DFT results

At the PET-OMat-S (machine-learned potential) level, A15 AuZr₃ ((110) in-plane biaxial strain of -1%) shows an energy relative to the unstrained cell of 2.535 meV/atom and a mean in-plane stress, positive in tension of -1.931 GPa.

At the HSEsol+SOC level, Mg2GaAl2 (P2/m) shows a volume of 18 Å³/atom.

According to B3LYP, cubic copper(I) tetracyanoborate (P4̄3m, no. 215) ((110) biaxial strain, ε∥ = +2%, ε⊥ = 0) (remark: doubtful: the step to a band edge, which was taken from another method's bands, may not hold here) has a calculated band gap of 5.1 eV.

At the PET-MAD-S 1.6 (machine-learned potential) level, La2C2P4ClF (Pm) (remark: doubtful: it relaxed to a cell whose proportions differ from the given one's by over 8%) shows a lowest optical phonon at the zone centre (negative if imaginary) of 57.56 cm⁻¹.

At the HSE06+D3 level, triclinic SSe₂ (P1, no. 1) ((001) in-plane biaxial strain of -1.2%) shows a longest distance from S to its first shell of neighbours of 2.189 Å and a strain normal to the (001) plane of 0.742 %.

According to r2SCAN+D3(BJ), rhombohedral BaClPb (R3̄m, no. 166) has a formation energy of -1.8 eV/atom.

According to HSE06, Ba2BiI (R-3m) has a calculated band gap of 1.5 eV.

At the r²SCAN level, TaNbInB (P-3m1) shows a calculated band gap of 0.0 eV.

According to HSE06, tetragonal AuHf₂Ni₂ (P4/mbm, no. 127) ((100) in-plane biaxial strain of -3%) has a volume of 15 Å³/atom.

According to GGA-PBEsol, rhombohedral Co₅FePd (R3m, no. 160) has a volume of 11 Å³/atom.

According to r²SCAN, tetragonal Bi₂NbSi₂Zr (P4mm, no. 99) (-1.2% [001] uniaxial strain) (remark: doubtful) has a density of states within about 0.2 eV of the Fermi level of 0.312 states/eV per atom.

At the r2SCAN+rVV10 level, PdGeO3 (C2/m) shows a calculated smallest direct gap of 1.115 eV.

At the SevenNet-l3i5 (machine-learned potential) level, AgPbTeF (P4/nmm) shows a formation energy of -1.0 eV/atom.

At the LDA level, orthorhombic MoTaW₆ (Cmmm, no. 65) (remark: doubtful: it includes the strain energy of another functional's geometry) shows a formation energy of 0.0 eV/atom.

According to HSE06+D3, monoclinic C₇H₈Cl₂O₄ (C2, no. 5) (at 2 GPa) (remark: doubtful: two programs disagree under rVV10) has a hole mass (harmonic mean over directions) of 8.723 m_e.

According to MACE-MPA-0 (machine-learned potential), tetragonal CdGeK₂Te₄ (I4̄2m, no. 121) has a formation energy of -0.6 eV/atom.

According to r²SCAN, orthorhombic FeMnNi₄Pt₂ (Pmm2, no. 25) ((001) in-plane biaxial strain of -0.8%) has a magnetic moment of 1.3 μB/atom.

According to r²SCAN, orthorhombic O₆Si₂Sn (C222, no. 21) ((001) in-plane biaxial strain of -2.4%) has a longest distance from O to its first shell of neighbours of 1.613 Å and a strain normal to the (001) plane of 3.122 %.

According to GGA-PBEsol, tetragonal Mn₂NbV₃ (P4/mmm, no. 123) (remark: without LO-TO splitting) has a highest zone-center phonon of 347 cm-1.

At the r²SCAN level, ZrW2C2 (Immm) shows a volume of 13 Å³/atom.

At the r²SCAN level, cubic B₇BrMn₃O₁₃ (F4̄3c, no. 219) (parallel spin configuration) shows a magnetic moment of 0.6 μB/atom.

At the HSE06 level, orthorhombic CsF₅KMoO (Imm2, no. 44) shows a largest spin moment on one atom of 0.909 μB.

At the CHGNet 0.3.0 (machine-learned potential) level, Ca2CoZnO2S2 (P3m1) shows a shear modulus (Hill average) of 16.92 GPa, a Young's modulus (Hill average) of 46.16 GPa, an elastic constant C11 of 83.01 GPa, an elastic constant C12 of 47.23 GPa, an elastic constant C13 of 44.69 GPa and an elastic constant C33 of 71.60 GPa.

According to GGA-PBEsol, tetragonal ordered In₀.₅Al₀.₅Se (I4̄2d, no. 122) has a volume of 26 Å³/atom.

According to SevenNet-0 (machine-learned potential), hexagonal LiTaTe₂ (P6₃/mmc, no. 194) has a lowest optical phonon at the zone centre (negative if imaginary) of 25.85 cm⁻¹.

At the r²SCAN level, trigonal Al₂AsGaN₂ (P3m1, no. 156) ((101̄0) in-plane biaxial strain of +0.75%) shows a lattice constant c of 17.07 Å, a density of 4.472 g/cm³, a mean distance to the nearest neighbour of 2.014 Å, a shortest distance from N to its first shell of neighbours of 1.904 Å, a longest distance from N to its first shell of neighbours of 2.007 Å and a strain normal to the (10-10) plane of -0.637 %.

According to GGA-PBEsol, CsCl-type CsBr (Pm-3m) (-1.6% biaxial strain in the (110) plane) (remark: doubtful) has a hole mass (harmonic mean over directions) of 1.051 m_e.

At the GGA-PBEsol level, InGaAlSb3 (Cm) shows a density of states within about 0.4 eV of the Fermi level of 0.485 states/eV per atom.

According to HSE06, orthorhombic Ba₂BiLi₂Sb (Imma, no. 74) ((001) in-plane biaxial strain of -2%) has a longest distance from Bi to its first shell of neighbours of 2.965 Å and a strain normal to the (001) plane of 1.790 %.

At the HSEsol level, monoclinic ordered CoSi₀.₅Ge₀.₅ (P2₁, no. 4) shows a calculated band gap of 0.0 eV.

At the HSE06 level, tetragonal RuSb₂U (P4/nmm, no. 129) (remark: doubtful) shows a volume of 22 Å³/atom.

At the r2SCAN+SOC level, rhombohedral Mg₃S₂Se (R3m, no. 160) shows an electron effective mass of 0.26 m_e.